1. Rh (110)/InPO₄ (112): r2SCAN+rVV10 with HSE06 band edges (remark: this method failed a lab check: a barrier's change between two metals on one substrate) electron barrier 1.39 eV, hole barrier 3.14 eV
2. crystalline Ti₃Hf/a-Al₂O₃ interface, with 7 interfacial O atoms per nm²: r2SCAN (remark: a learned potential made the glass; this method failed its lab check) effective work function 3.459 eV
3. WB₂ (0001)/Ca₃WO₆ (010): r2SCAN+rVV10 (remark: this method failed a lab check: work of separation) work of separation 2.19 J/m²
4. Sn (101)/InSe (0001) (P6̄m2): r2SCAN+rVV10 shortest distance across 3.37 Å, interface dipole -0.26 eV
5. monolayer α-In2Se3 (tetrahedral In down) on Nb2CS2: r2SCAN+rVV10 with HSE06 band edges (remark: this method failed a lab check: a barrier's change between two contacts, against spectra) electron barrier 1.314 eV, hole barrier 0.224 eV
6. substitutional Ga at the SiO₂/Si(001) interface, Si site, graded interface model, 1.69×10¹⁴ cm⁻²: HSE06 (remark: an idealized interface; this method failed its lab check) segregation energy (from the interior of Si) -0.13 eV
7. Ca0.5Pb0.5GeO3/CaHfO3 on LaGaO3(001): a dielectric-dependent hybrid+SOC hole barrier from the first layer into the second 1.116 eV, calculated first layer's gap 1.802 eV, calculated second layer's gap 6.707 eV
8. monolayer MoS₂ supported on Ta (111): r2SCAN+rVV10 with HSE06 band edges (remark: this method failed a lab check: a barrier's change between two contacts, against spectra) electron barrier 0.61 eV, hole barrier 1.468 eV
9. F-43m CdSe(100) on F-43m GaSb(100), fit 2: r2SCAN+rVV10 with HSE06 band edges (remark: this method missed its lab check) conduction offset (film less substrate) -0.36 eV
10. InAs (110)/InP (110) junction: r2SCAN+rVV10 (remark: this method missed its lab check) conduction offset (film less substrate) -0.66 eV; vs observed: the interface of InP with InAs: conduction band offset 0.5 eV (InP's edge is the higher)
11. crystalline Hf₃NbC₄/a-ZrO₂ interface: r2SCAN (remark: a learned potential made the glass; this method failed its lab check) effective work function 3.913 eV
12. hexagonal La (0001)/ZnSnF₆ (011̄2): r2SCAN+rVV10 shortest distance across 2.21 Å, interface dipole -2.44 eV
13. Pt(111) on Al2SiO5(101) (andalusite structure): r2SCAN+rVV10 with HSE06 band edges electron barrier 3.53 eV
14. a-Ga₀.₅Zr₀.₅O₁.₅N₀.₁₇/GaN gate stack: dielectric-dependent PBE0 (remark: a learned potential made the glass) calculated insulator gap 5.137 eV
15. P63mc MgTe(10-10) on Pbam Ca2SnO4(010): r2SCAN+rVV10 work of separation 0.87 J/m², shortest distance across 1.98 Å, interface dipole 1.01 eV
16. monolayer BiOBr on RuO2(110): r2SCAN+rVV10 with HSE06 band edges (remark: this method failed a lab check: a barrier's change between two contacts, against spectra) hole barrier 2.762 eV